Simulation summary

In2B2PAs3 (space group No. 8), (010) surface, d_slab = 9.3 Å / r2SCAN+D3(BJ)-ATM / electron affinity (EA): 3.95 eV
Sn2Co (space group No. 140), Ir-for-Co substitution (Ir_Co), sublattice concentration 1/8 / OFR2 / DOS near EF (about ±0.4 eV): 0.515 states/eV per atom
ThSrCl6 (space group No. 148), (10-10) surface, d_slab = 9.8 Å / SOGGA / computed E_gap: 2.62 eV
SnZnCs2Te4 (space group No. 121), (100) surface, d_slab = 18.0 Å / r2SCAN+SOC / electron affinity (EA): 3.89 eV